Simulation summary

DFT-r2SCAN gives O at the Σ7 (0001) twist grain boundary in hcp Ru (0.75 solute atoms per nm²) (remark: this method missed its lab check) a segregation energy from its most stable site in bulk Ru (negative if bound) (most stable site) of -1.23 eV.